DFT results

Mg8Mn3O11 (R-3m) | r2SCAN+U | volume: 9.8 Å³ per atom
CIrSr2 (I-42d) | r²SCAN | iridium 5d occupation number per atom: 8.0 | occupied Ir 5d band center relative to the Fermi level: -2.69 eV | carbon 2p occupation number per atom: 3.6 | occupied C 2p band center relative to the Fermi level: -3.30 eV
Br2Cs2F4Sn (I4/mmm) | r2SCAN+rVV10 | density-of-states mass of conduction electrons: 0.63 m0 | Nc at 300 K: 1.2e+19 per cm³ | energy difference between the first and second conduction bands: 2.69 eV | effective hole mass: 2.1 m0 | valence-band density-of-states effective mass: 3.8 m0 | valence-band effective DOS at 300 K: 1.8e+20 per cm³
Ag4Br2Cl5 (P-1) | r2SCAN+rVV10 | mean Bader effective charge QB of Ag: 0.72 e | mean Bader effective charge QB of Br: -0.24 e | mean Bader effective charge QB of Cl: -0.48 e
F5ORb2V (I4mm) | r²SCAN | magnitude of the V quadrupole coupling constant: 11.5 MHz | highest zero-field quadrupole resonance frequency of the V nuclei: 2.45 MHz | electric field gradient (EFG) Vzz at oxygen nuclei: -3.70 ×10²¹ V/m² | asymmetry parameter η of the O EFG tensor: 0.00 | magnitude of the O quadrupole coupling constant: 2.29 MHz | highest zero-field quadrupole resonance frequency of the O nuclei: 0.688 MHz
CoCrRuSi (F-43m) | r2SCAN with spin–orbit coupling | μ_orb of Cr (spins ∥ a): -0.010 Bohr magnetons | μ_orb of Co (spins ∥ a): 0.026 Bohr magnetons | μ_orb of Ru (spins ∥ a): 0.019 Bohr magnetons
GaLa8Zn2 (C2/m) | r²SCAN | G: 12.0 GPa | Young modulus: 32.4 GPa | negative ratio of transverse to axial strain: 0.35 | crystallographic density Dx: 6.41 g/cc | modulus of hydrostatic compression: 34.2 GPa | universal anisotropy index (5G_V/GR + KV/KR − 6): 3.1
Ag6SrY5 (Cmmm) | r²SCAN | mean Bader effective charge QB of Sr: 1.27 e | mean Bader effective charge QB of Y: 1.58 e | mean Bader effective charge QB of Ag: -1.53 e